DFT results

AM05 run on Li1 Mo1 Zr2 (space group P4/mmm, #123) finished: density of states within about 0.2 eV of the Fermi level = 1.184 states/eV per atom, mean Fermi velocity = 2.713 10⁵ m/s
PET-MAD-S 1.6 (machine-learned potential) run on Al2 As1 Ga2 In2 N5 (space group C2, #5) finished: formation energy = -0.54 eV per atom